Simulation summary

amorphous In-Zn oxide (In:Zn = 1:5), O atom (bonded to 4 Zn; 2.84 Å from the defect) at an O vacancy holding one H (charge -1; as H on metal; the missing O was bonded to 4 Zn; nearest metals Zn at 1.7 Å, Zn at 1.8 Å, Zn at 1.9 Å, Zn at 2.1 Å and Zn at 3.2 Å) by r2SCAN (remark: not checked against measurements; a learned potential made the glass; it may ionize in a larger cell; metals trap two of the electrons, and in HSE06 such forms are almost never as stable as charge +1; without the cell's charged background, about 0.2 eV higher per unit of positive charge; with the core hole its sign may differ) => initial-state O 1s binding-energy shift (relative to its element's mean in the defect-free film) -0.49 eV, initial-state O 1s binding-energy shift (relative to the same atom without the defect) -0.05 eV
In-Ga-O in the amorphous phase (In:Ga at. ratio 1:5), O atom (bonded to 3 In and 1 Ga; 3.10 Å from the defect) at interstitial H (charge +1; as a hydroxyl; nearest metals Ga at 2.3 Å, In at 2.4 Å, Ga at 2.5 Å, In at 2.7 Å and Ga at 2.8 Å) by r2SCAN (remark: not checked against measurements; a learned potential made the glass; without the cell's charged background, about 0.2 eV higher per unit of positive charge; with the core hole its sign may differ) => initial-state O 1s binding-energy shift (relative to its element's mean in the defect-free film) 1.02 eV, initial-state O 1s binding-energy shift (relative to the same atom without the defect) 0.09 eV
amorphous Ga-Zn oxide (Ga:Zn = 5:1), O atom (bonded to 3 Ga; 3.35 Å from the defect) at an O vacancy holding one H (charge +1; as H on metal; the missing O was bonded to 2 Ga and 1 Zn; nearest metals Ga at 2.0 Å, Ga at 2.0 Å, Zn at 2.6 Å, Ga at 3.1 Å and Ga at 3.3 Å) by r2SCAN (remark: not checked against measurements; a learned potential made the glass; without the cell's charged background, about 0.2 eV higher per unit of positive charge; with the core hole its sign may differ) => initial-state O 1s binding-energy shift (relative to its element's mean in the defect-free film) 0.28 eV, initial-state O 1s binding-energy shift (relative to the same atom without the defect) 0.07 eV
In-Ga-Zn oxide (amorphous, 2:3:1 metal atomic ratio), O atom (bonded to 2 In and 2 Ga; 3.49 Å from the defect) at an O vacancy holding one H (charge -1; as H on metal; the missing O was bonded to 2 In, 1 Ga and 1 Zn; nearest metals In at 1.7 Å, Zn at 2.2 Å, Ga at 2.3 Å, In at 3.1 Å and Ga at 3.4 Å) by r2SCAN (remark: not checked against measurements; a learned potential made the glass; it may ionize in a larger cell; metals trap two of the electrons, and in HSE06 such forms are almost never as stable as charge +1; without the cell's charged background, about 0.2 eV higher per unit of positive charge; with the core hole its sign may differ) => initial-state O 1s binding-energy shift (relative to its element's mean in the defect-free film) 0.49 eV, initial-state O 1s binding-energy shift (relative to the same atom without the defect) 0.24 eV
Ga2O3 in the amorphous state, O atom (bonded to 3 Ga; 3.43 Å from the defect) at an O vacancy holding two H (charge +2; as one H on metal and a hydroxyl; the missing O was bonded to 3 Ga; nearest metals Ga at 1.9 Å, Ga at 2.3 Å, Ga at 2.5 Å, Ga at 2.7 Å and Ga at 2.9 Å) by r2SCAN (remark: not checked against measurements; a learned potential made the glass; without the cell's charged background, about 0.2 eV higher per unit of positive charge; with the core hole its sign may differ) => initial-state O 1s binding-energy shift (relative to its element's mean in the defect-free film) 0.59 eV, initial-state O 1s binding-energy shift (relative to the same atom without the defect) 0.46 eV
amorphous Ga-Zn oxide (Ga:Zn = 2:1), O atom (bonded to 2 Ga and 1 Zn; 3.75 Å from the defect) at interstitial H (charge -1; as a hydroxyl; nearest metals Ga at 2.5 Å, Zn at 2.5 Å, Zn at 2.5 Å, Zn at 2.6 Å and Ga at 2.7 Å) by r2SCAN (remark: not checked against measurements; a learned potential made the glass; metals trap two of the electrons; includes a lasting rearrangement of the glass; without the cell's charged background, about 0.2 eV higher per unit of positive charge; with the core hole its sign may differ) => initial-state O 1s binding-energy shift (relative to its element's mean in the defect-free film) 0.03 eV, initial-state O 1s binding-energy shift (relative to the same atom without the defect) 0.15 eV
In-Ga-Zn oxide (amorphous, 4:1:1 metal atomic ratio), O atom (bonded to 2 In and 1 Zn; 2.66 Å from the defect) at an O vacancy holding one H (charge -1; as H on metal; the missing O was bonded to 3 In; nearest metals In at 2.0 Å, In at 2.1 Å, In at 2.3 Å, In at 3.1 Å and In at 3.3 Å) by r2SCAN (remark: not checked against measurements; a learned potential made the glass; metals trap two of the electrons, and in HSE06 such forms are almost never as stable as charge +1; includes a lasting rearrangement of the glass; without the cell's charged background, about 0.2 eV higher per unit of positive charge; with the core hole its sign may differ) => initial-state O 1s binding-energy shift (relative to its element's mean in the defect-free film) -0.02 eV, initial-state O 1s binding-energy shift (relative to the same atom without the defect) 0.00 eV
In-Ga-O in the amorphous phase (In:Ga at. ratio 3:1), O atom (bonded to 3 In; to 4 In without the defect; 2.67 Å from the defect) at interstitial H (charge -1; as a hydroxyl; nearest metals In at 2.3 Å, In at 2.4 Å, In at 2.7 Å, In at 2.9 Å and In at 2.9 Å) by r2SCAN (remark: not checked against measurements; a learned potential made the glass; metals trap two of the electrons, and in HSE06 such forms are almost never as stable as charge +1; without the cell's charged background, about 0.2 eV higher per unit of positive charge; with the core hole its sign may differ) => initial-state O 1s binding-energy shift (relative to its element's mean in the defect-free film) -0.36 eV, initial-state O 1s binding-energy shift (relative to the same atom without the defect) -0.37 eV
amorphous In-Ga-Zn oxide (In:Ga:Zn = 1:2:1), O atom (bonded to 1 In, 1 Ga and 2 Zn; 2.83 Å from the defect) at an O vacancy holding two H (charge 0; as two H on metals; the missing O was bonded to 1 In, 1 Ga and 1 Zn; nearest metals Zn at 1.8 Å, Ga at 2.1 Å, In at 2.6 Å, Ga at 3.1 Å and Ga at 3.2 Å) by r2SCAN (remark: not checked against measurements; a learned potential made the glass; with the core hole its sign may differ) => initial-state O 1s binding-energy shift (relative to its element's mean in the defect-free film) 0.17 eV, initial-state O 1s binding-energy shift (relative to the same atom without the defect) 0.04 eV
In-Ga-Zn oxide (amorphous, 1:3:2 metal atomic ratio), O atom (bonded to 1 Ga and 2 Zn; to 1 In, 1 Ga and 2 Zn without the defect; 1.90 Å from the defect) at an O vacancy with one H 3.9 Å away (charge -1; as H on metal; the missing O was bonded to 2 Ga and 1 Zn; the metals nearest to the vacant site are Zn at 1.2 Å, Ga at 1.8 Å, Ga at 2.2 Å, Zn at 3.1 Å and Zn at 3.6 Å) by r2SCAN (remark: not checked against measurements; a learned potential made the glass; metals trap two of the electrons, and in HSE06 such forms are almost never as stable as charge +1; includes a lasting rearrangement of the glass; without the cell's charged background, about 0.2 eV higher per unit of positive charge; with the core hole its sign may differ) => initial-state O 1s binding-energy shift (relative to its element's mean in the defect-free film) -0.23 eV, initial-state O 1s binding-energy shift (relative to the same atom without the defect) 0.01 eV
amorphous In-Ga-Zn oxide (In:Ga:Zn = 3:2:1), O atom (bonded to 1 In and 2 Ga; 2.62 Å from the defect) at an O vacancy holding two H (charge 0; as two H on metals; the missing O was bonded to 1 In, 1 Ga and 1 Zn; nearest metals Ga at 1.8 Å, Zn at 1.9 Å, In at 2.2 Å, Ga at 3.2 Å and Ga at 3.5 Å) by r2SCAN (remark: not checked against measurements; a learned potential made the glass; with the core hole its sign may differ) => initial-state O 1s binding-energy shift (relative to its element's mean in the defect-free film) 0.24 eV, initial-state O 1s binding-energy shift (relative to the same atom without the defect) 0.04 eV
In2O3 in the amorphous state, O atom (bonded to 4 In; 3.32 Å from the defect) at two interstitial H from a split H2 (charge 0; as one H on metal and a hydroxyl; the metals nearest to either H are In at 1.9 Å, In at 2.1 Å, In at 2.6 Å, In at 2.6 Å and In at 3.1 Å) by r2SCAN (remark: not checked against measurements; a learned potential made the glass; includes a lasting rearrangement of the glass; with the core hole its sign may differ) => initial-state O 1s binding-energy shift (relative to its element's mean in the defect-free film) -0.01 eV, initial-state O 1s binding-energy shift (relative to the same atom without the defect) -0.06 eV
reduced-density amorphous InGaZnO4 (ρ = 5.24 g cm⁻³), O atom (bonded to 2 Ga and 1 Zn; 2.44 Å from the defect) at an O vacancy with one H 2.5 Å away (charge -1; as H on metal; the missing O was bonded to 2 In and 2 Zn; the metals nearest to the vacant site are In at 1.7 Å, Zn at 1.8 Å, In at 2.1 Å, Zn at 2.3 Å and Ga at 3.4 Å) by r2SCAN (remark: not checked against measurements; a learned potential made the glass; it may ionize in a larger cell; metals trap two of the electrons, and in HSE06 such forms are almost never as stable as charge +1; without the cell's charged background, about 0.2 eV higher per unit of positive charge; with the core hole its sign may differ) => initial-state O 1s binding-energy shift (relative to its element's mean in the defect-free film) -0.05 eV, initial-state O 1s binding-energy shift (relative to the same atom without the defect) -0.08 eV
In-Ga-Zn oxide (amorphous, 10:1:1 metal atomic ratio), O atom (bonded to 3 In and 1 Zn; 2.86 Å from the defect) at an O vacancy with one H 3.6 Å away (charge -1; as H on metal; the missing O was bonded to 3 In and 1 Zn; the metals nearest to the vacant site are In at 1.7 Å, In at 2.0 Å, In at 2.3 Å, In at 3.5 Å and In at 3.9 Å) by r2SCAN (remark: not checked against measurements; a learned potential made the glass; it may ionize in a larger cell; metals trap two of the electrons, and in HSE06 such forms are almost never as stable as charge +1; without the cell's charged background, about 0.2 eV higher per unit of positive charge; with the core hole its sign may differ) => initial-state O 1s binding-energy shift (relative to its element's mean in the defect-free film) -0.13 eV, initial-state O 1s binding-energy shift (relative to the same atom without the defect) 0.08 eV
amorphous In-Ga-Zn oxide (In:Ga:Zn = 1:4:1), O atom (bonded to 3 Ga and 1 Zn; 3.03 Å from the defect) at interstitial H (charge -1; as H on metal; nearest metals In at 1.8 Å, In at 3.0 Å, Ga at 3.1 Å, Ga at 3.2 Å and Ga at 3.2 Å) by r2SCAN (remark: not checked against measurements; a learned potential made the glass; usually not the lowest form at this charge; includes a lasting rearrangement of the glass; without the cell's charged background, about 0.2 eV higher per unit of positive charge; with the core hole its sign may differ) => initial-state O 1s binding-energy shift (relative to its element's mean in the defect-free film) -0.06 eV, initial-state O 1s binding-energy shift (relative to the same atom without the defect) 0.05 eV
In-Zn-O in the amorphous phase (In:Zn at. ratio 1:1), O atom (bonded to 3 In and 1 Zn; 2.14 Å from the defect) at an O vacancy (charge +2; the missing O was bonded to 3 In and 1 Zn; nearest metals In at 2.0 Å, Zn at 2.2 Å, In at 2.4 Å, In at 2.5 Å and In at 3.5 Å) by r2SCAN (remark: not checked against measurements; a learned potential made the glass; without the cell's charged background, about 0.2 eV higher per unit of positive charge; with the core hole its sign may differ) => initial-state O 1s binding-energy shift (relative to its element's mean in the defect-free film) 0.17 eV, initial-state O 1s binding-energy shift (relative to the same atom without the defect) 0.12 eV
In-Ga-Zn oxide (amorphous, 1:1:2 metal atomic ratio), O atom (bonded to 1 In, 1 Ga and 1 Zn; 3.13 Å from the defect) at an O vacancy (charge 0; the missing O was bonded to 1 Ga and 3 Zn; nearest metals Ga at 1.4 Å, Zn at 1.7 Å, Zn at 1.7 Å, Zn at 2.3 Å and Zn at 3.3 Å) by r2SCAN (remark: not checked against measurements; a learned potential made the glass; with the core hole its sign may differ) => initial-state O 1s binding-energy shift (relative to its element's mean in the defect-free film) -0.15 eV, initial-state O 1s binding-energy shift (relative to the same atom without the defect) -0.06 eV
In-Ga-O in the amorphous phase (In:Ga at. ratio 1:1), O atom (bonded to 2 In and 2 Ga; 2.78 Å from the defect) at interstitial H (charge -1; as H on metal; nearest metals Ga at 1.7 Å, In at 1.9 Å, Ga at 2.9 Å, Ga at 3.0 Å and In at 3.5 Å) by r2SCAN (remark: not checked against measurements; a learned potential made the glass; usually not the lowest form at this charge; without the cell's charged background, about 0.2 eV higher per unit of positive charge; with the core hole its sign may differ) => initial-state O 1s binding-energy shift (relative to its element's mean in the defect-free film) -0.14 eV, initial-state O 1s binding-energy shift (relative to the same atom without the defect) -0.17 eV